compound	space group	functional	result
CaCoSb₂	P4/nmm	GGA-PBEsol	density ρ 6.377 g/cm^3; ⟨dNN⟩ 2.807 Å; lattice constant a 4.264 Å; c-axis length 9.813 Å; average nearest-neighbor distance at the 4-coordinate Co site 2.502 Å
ZrAlFe₂Ir₂Ga₂	P-4m2	GGA-PBEsol	density ρ 11.47 g/cm^3; ⟨dNN⟩ 2.581 Å; lattice constant a 4.243 Å; c-axis length 6.062 Å; average nearest-neighbor distance at the 8-coordinate Al site 2.554 Å
Nb₃CrN₃	Immm	r²SCAN	density ρ 7.833 g/cm^3; ⟨dNN⟩ 2.098 Å; lattice constant a 4.345 Å; b 4.359 Å; c-axis length 8.342 Å; average nearest-neighbor distance at the 4-coordinate Cr site 2.089 Å
VNO₂Cl₆	Cmmm	HSE06+D3	density ρ 2.278 g/cm^3; ⟨dNN⟩ 1.904 Å; lattice constant a 7.747 Å; b 8.830 Å; c-axis length 6.598 Å; average first-shell bond length around the Cl site 2.241 Å
FrCs₃H₄O₄	Cm	HSE06	density ρ 4.828 g/cm^3; ⟨dNN⟩ 1.658 Å
BaCa2Al2Ga2	R-3m	r²SCAN	density ρ 3.573 g/cm^3; ⟨dNN⟩ 2.892 Å; lattice constant a 4.560 Å; c-axis length 31.82 Å; average nearest-neighbor distance at the 3-coordinate Al site 2.644 Å
IrNiAg3Ru2	Cm	r²SCAN	density ρ 12.28 g/cm^3; ⟨dNN⟩ 2.625 Å; lattice constant a 8.933 Å; b 2.731 Å; c-axis length 8.644 Å; β (conventional cell) 95.23 degrees
LaTiAgN	Cmcm	r²SCAN	density ρ 7.009 g/cm^3; ⟨dNN⟩ 2.381 Å; lattice constant a 3.366 Å; b 20.63 Å; c-axis length 4.214 Å; average nearest-neighbor distance at the 4-coordinate Ti site 2.114 Å
PbGe2SeTe2	Cm	r²SCAN	density ρ 6.526 g/cm^3; ⟨dNN⟩ 2.757 Å; lattice constant a 19.07 Å; b 4.243 Å; c-axis length 4.386 Å; β (conventional cell) 100.1 degrees
BS	Fmm2	HSE06+D3	density ρ 2.558 g/cm^3; ⟨dNN⟩ 1.826 Å; lattice constant a 3.014 Å; b 14.16 Å; c-axis length 5.217 Å; average nearest-neighbor distance at the 3-coordinate S site 1.930 Å
RuNi3SiGe	P-6m2	r²SCAN	density ρ 8.758 g/cm^3; ⟨dNN⟩ 2.359 Å; lattice constant a 4.057 Å; c-axis length 5.025 Å; average nearest-neighbor distance at the 11-coordinate Ru site 2.561 Å
Mg₄Hf₄Cu₃AgAu₄	P-43m	r²SCAN	density ρ 11.37 g/cm^3; ⟨dNN⟩ 2.799 Å; lattice constant a 6.520 Å; average nearest-neighbor distance at the 8-coordinate Au site 2.823 Å